| compound | symmetry | method | spectral extent of optical hyperbolicity [eV] | average interband dielectric loss factor ε″ over the 800–2500 nm band |
|---|---|---|---|---|
| Al2AuCu8 | C2/m, monoclinic | DFT-r2SCAN | 0.00 | 37 |
| AuGe4Pd2 | R-3m, rhombohedral | DFT-r2SCAN | 0.00 | 39 |